DFT results

When the band of the bend of OH bonded to two Hf (the 2nd highest in wavenumber of 5 such; one mode per cell) at the reacting site before the step O-H* + MoO2Cl2 → O-MoO2Cl* + HCl on amorphous HfO2 with 6.7 OH per nm² (1.2 nm² cell) is calculated with PBEsol (remark: such values missed their lab check in r2SCAN+rVV10; one small patch, and a learned potential made the glass), the harmonic wavenumber is 773 cm⁻¹.
When the product complex for the gas-phase ligand-exchange reaction IrCl3 + AlI3 → IrCl2I + AlClI2 (on the triplet surface) is calculated with r2SCAN-D4//ωB97X-D3(BJ) (remark: not checked against measurements; strong spin-orbit coupling is left out), the ΔH_298 with respect to the isolated reactants is -227.3 kJ mol⁻¹.